Computed values

crystal; case; theory; remark; shortest chlorine–ruthenium distance, from the molecule to the surface [Å]; smallest separation between an Hf atom of the molecule and an O atom of an inhibitor [Å]; h(Hf) of the precursor above the uppermost heavy atom of the unperturbed layer [Å]; net Bader charge of the adsorbed molecule [e]
clean Ru(0001) surface; "HfCl4 adsorbed on a full inhibitor layer of acetic acid (bound by AcOH → C2H3O2* + ½ H2; 7.6 per nm²), less one molecule per cell,, lateral cell area: 1.57 nm²"; r²SCAN+rVV10; the inhibitors move aside, over an unknown barrier; 2.45; 2.00; 0.1; 0.01